At the GGA-PBE level, a neutral Ir interstitial in hcp Ir (P63/mmc) (36-atom cell) shows a D(E) averaged from about 0.4 eV below to about 0.4 eV above E$_F$ of 1.161 states/eV per atom. At the GGA-PBEsol level, a neutral N interstitial in delta′-NbN (P63/mmc) (36-atom cell) shows a D(E) averaged from about 0.4 eV below to about 0.4 eV above E$_F$ of 0.211 states/eV per atom. According to GGA-PBE, orthorhombic FePd$_2$Pt (Fmmm) has a D(E) averaged from about 0.4 eV below to about 0.4 eV above E$_F$ of 0.950 states/eV per atom, a near-E$_F$ spin polarization of -25.41 %, a largest atomic spin magnetic moment of 3.161 μ_B and an energy relative to the composition-weighted average of FePd$_3$ and FePt$_3$ in their Pmmm forms of -26.47 meV per atom. According to GGA-PBE, a neutral interstitial N atom (N$_\text{i}$) in hexagonal Be (P6$_3$/mmc) (supercell size: 36 atoms) has a D(E) averaged from about 0.4 eV below to about 0.4 eV above E$_F$ of 0.100 states/eV per atom. At the GGA-PBEsol level, tetragonal B$_2$Co$_2$Y (I4/mmm) shows a D(E) averaged from about 0.4 eV below to about 0.4 eV above E$_F$ of 0.380 states/eV per atom. According to r²SCAN, Mn4SbAs3 (P-6m2) has a D(E) averaged from about 0.4 eV below to about 0.4 eV above E$_F$ of 0.450 states/eV per atom, a near-E$_F$ spin polarization of 4.29 % and a largest atomic spin magnetic moment of 3.580 μ_B. According to WC, orthorhombic CHf$_2$N$_3$Zr$_2$ (Cmmm) has a D(E) averaged from about 0.4 eV below to about 0.4 eV above E$_F$ of 0.280 states/eV per atom. According to GGA-PBEsol, the neutral Ge vacancy (V$_\text{Ge}$) (site 3 of 3) in rhombohedral CGe$_3$Si$_3$Sn (R3m) (supercell size: 32 atoms) has a D(E) averaged from about 0.4 eV below to about 0.4 eV above E$_F$ of 0.096 states/eV per atom.